Calculated properties

r²SCAN predicts that cubic Sc$_{31}$RhAg$_{32}$ (space group Im$\bar{3}$m) has a bulk modulus B$_0$ of 89 GPa. a hydrogen-like model (on r2SCAN's band mass) gives As$_{Ge}$ in tetragonal Ga$_2$GeS (space group I$\bar{4}$2d) (remark: a hydrogen-like estimate) a donor ionisation energy E$_C$ − E$_D$ calculated with HSE06 of 0.01 eV and a HSE06 trap depth of the deepest defect level, relative to the nearest band edge of 0.01 eV. r2SCAN+U gives Ta2MoO6 (space group P-31m) a volume of 12 Å3/atom. r²SCAN predicts that orthorhombic Eu$_2$Ge (space group Pnma) has a theoretical band gap of 0.0 eV. r²SCAN gives the (10-10) surface of Nb5Si3B (space group P63/mcm) a r2SCAN energy change on adsorption of H$_2$O without dissociation of -0.85 eV. r²SCAN gives the monoclinic V$_3$W$_4$Mo$_4$ (11$\bar{1}$) surface (space group C2/m) a surface formation energy of 3.6 J m⁻². r²SCAN gives a neutral O vacancy in Mg2GeO4 (space group Fd-3m) (O-rich) an E$_{form}$ of 5.0 eV. r2SCAN+rVV10 predicts that monoclinic ordered GaTe$_{0.25}$Se$_{0.75}$ (space group Cm) has a volume of 26 Å3/atom. r²SCAN predicts that delafossite SmCuO$_2$ has a separation between the STH level and the top of the valence band of 0.88 eV and an E$_{ST}$(h⁺) of 0.33 eV. r²SCAN gives trigonal NaNi$_2$Se$_2$ (space group P$\bar{3}$m1) (remark: the magnetic order is undecided) a magnetization M of 0.0 μB/atom. r²SCAN predicts that monoclinic La$_2$Mn$_2$Si$_2$N (space group C2/m) has a calculated density of 5.79 g/cm3, a decomposition energy (negative if stable) of 35 meV/atom, a cohesive energy per atom of 4.92 eV atom⁻¹ and an electronic DOS g(E$_F$) of 0.28 per eV per atom. r²SCAN gives monoclinic Cd(C$_5$H$_3$O$_2$N$_2$)(N$_3$) (space group P2$_1$/c) a calculated density of 2.11 g/cm3, a decomposition energy (negative if stable) of 284 meV/atom and a cohesive energy per atom of 4.86 eV atom⁻¹. r2SCAN+rVV10 predicts that the (101) surface of paraelectric SbSI (space group Pnma) has a surface formation energy of 0.2 J m⁻². r²SCAN predicts that monoclinic HfZr$_5$N$_6$ (space group C2/m) has a calculated density of 8.30 g/cm3, a decomposition energy (negative if stable) of 27 meV/atom, a cohesive energy per atom of 7.23 eV atom⁻¹ and an electronic DOS g(E$_F$) of 0.31 per eV per atom. r2SCANh gives rhombohedral CdAl$_4$As$_4$S (space group R3m) a volume of 23 Å3/atom. r2SCAN+U predicts that triclinic LiFeSi$_3$O$_8$ (space group P$\bar{1}$) has a calculated density of 2.86 g/cm3 and a decomposition energy (negative if stable) of 38 meV/atom.